r²SCAN gives a (101) slab of ThCr2Si2-type LaPd2As2 (top layer As, then Pd) an E_surf of 1.04 J/m2.
r²SCAN predicts that the (001) surface of Cu2FeGeSe4 in I-42m (ending in half a plane of Cu over 2 Se) has an E_surf of 0.38 J/m2.